First-principles data

Compound  Space group  Theory  N(E) within ~0.2 eV of E_F [states/eV per atom]
Al₅Ga  Cmmm, No. 65  SG4  0.414